According to DFT-r2SCAN, CaRhGe (space group P21/c) has a nearest neighbours (Rh–Ge) of 2.40 Å and a nearest neighbours (Ca–Rh) of 2.97 Å.

According to DFT-HSE06, CH7N7O4 (space group P-1) has a calculated band gap of 3.63 eV.

According to DFT-r2SCAN, YNiCu2Zn (space group Imm2) has a colour CIELAB (L*) of 82, a colour CIELAB (a*) of 0.00, a colour CIELAB (b*) of 3 and a colour CIELAB (C*) of 3.

At the DFT-r2SCAN level, SmCuAl (space group P-62m) shows an elastic constant (C11) of 120 GPa, an elastic constant (C12) of 52.3 GPa, an elastic constant (C13) of 68.3 GPa, an elastic constant (C33) of 118 GPa and an elastic constant (C44) of 55.9 GPa.

According to DFT-r2SCAN, KLiCdH4 (space group P63) has an electron mass (in the ab plane) of 0.90 m_e and an electron mass (along c) of 2.2 m_e.

According to DFT-HSE06, RbNpIrO6 (space group Imma) has a calculated band gap of 1.11 eV.

At the DFT-r2SCAN level, CrAu3 (space group Pmmn) shows a states at the Fermi level of 0.27 per eV per atom.

According to r²SCAN+rVV10, C10H14AgNO6S (space group P21) has a nearest neighbours (O–H) of 0.97 Å, a nearest neighbours (N–H) of 1.01 Å, a nearest neighbours (C–H) of 1.08 Å, a nearest neighbours (C–C) of 1.37 Å, a nearest neighbours (C–N) of 1.38 Å and a nearest neighbours (O–S) of 1.45 Å.

According to DFT-r2SCAN, Zr8Ta (space group I4/mmm) has a mean Bader charge (Zr) of 0.23 e and a mean Bader charge (Ta) of -1.84 e.

At the r²SCAN+rVV10 level, AgAu2InTe4 (space group I-42m) shows a bulk modulus of 55 GPa.

According to r²SCAN+U, Cr2Ti4O11 (space group P-1) has a mean Bader charge (Cr) of 1.88 e, a mean Bader charge (Ti) of 2.41 e and a mean Bader charge (O) of -1.22 e.

At the DFT-r2SCAN level, KYBeF6 (space group P21/m) shows a hole mass (along b) of 6.5 m_e, a hole mass (at 7° from [10−1]) of 7.6 m_e and a hole mass (along [101]) of 22 m_e.

According to DFT-r2SCAN, Zr3Cu4Zn2 (space group P-3m1) has a reflectance (450 nm) of 47 %, a reflectance (550 nm) of 47 %, a reflectance (633 nm) of 52 % and a reflectance (650 nm) of 53 %.

At the DFT-r2SCAN level, Ba2Pd12Si7 (space group P-6) shows a colour CIELAB (L*) of 78, a colour CIELAB (a*) of 3, a colour CIELAB (b*) of 6 and a colour CIELAB (C*) of 7.

According to r²SCAN+rVV10, C2H6O2S (space group Cmcm) has a mean Bader basin volume (C) of 10.8 Å³, a mean Bader basin volume (H) of 5.5 Å³, a mean Bader basin volume (O) of 18.0 Å³ and a mean Bader basin volume (S) of 6.9 Å³.

According to DFT-r2SCAN, Ca4MgB3N6 (space group Im-3m) has a states at the Fermi level per eV per atom of its element (Ca 3d) of 1.28, a states at the Fermi level per eV per atom of its element (B 2p) of 0.32 and a states at the Fermi level per eV per atom of its element (N 2p) of 0.16.

According to DFT-r2SCAN, NaPt(SO4)2 (space group C2/m) has a magnetic moment of 0.00 μB/atom.

At the r²SCAN shifted to the HSE06 gap level, Na4Mg(SCN)6 (space group P-31c) shows an onset of direct absorption at 1 per μm of 5.52 eV, a calculated onset above band gap of 0.11 eV, an onset of direct absorption at 10 per μm of 5.65 eV, a direct absorption at 589 nm of 0.00 per μm and an efficiency of an ideal solar cell 0.5 μm thick by direct absorption of 0.0 %.

According to DFT-r2SCAN, Y3Ag4Si4 (space group Immm) has an electrons per atom (filled shells, Y 4d) of 2.1, a band centre from the Fermi level (filled shells, Y 4d) of -2.35 eV, an electrons per atom (filled shells, Ag 4d) of 9.7, a band centre from the Fermi level (filled shells, Ag 4d) of -5.65 eV, an electrons per atom (filled shells, Si 3p) of 3.3 and a band centre from the Fermi level (filled shells, Si 3p) of -2.90 eV.

At the r²SCAN+rVV10 level, Cs4BeH6 (space group Cm) shows an electron mass (at 10° from [10−1]) of 0.93 m_e, an electron mass (at 6° from [101]) of 1.5 m_e and an electron mass (along b) of 2.2 m_e.

At the DFT-r2SCAN level, Mo5Cr (space group Cmmm) shows a bulk modulus of 243 GPa.

According to DFT-r2SCAN, ScMgInSn (space group Pmmm) has a field gradient Vzz (Sc) of 0.31 ×10²¹ V/m², a field gradient's asymmetry (Sc) of 0.09, a quadrupole coupling size (Sc) of 1.64 MHz, a highest NQR line (Sc) of 0.351 MHz, a field gradient Vzz (Mg) of 0.71 ×10²¹ V/m² and a field gradient's asymmetry (Mg) of 0.57.

At the DFT-r2SCAN level, Pd2InAl (space group P21) shows an electrons per atom (filled shells, Al 3p) of 2.1 and a band centre from the Fermi level (filled shells, Al 3p) of -3.66 eV.

According to DFT-r2SCAN, BiGaCrO6 (space group P42nm) has an electron mass (in the ab plane) of 3.4 m_e.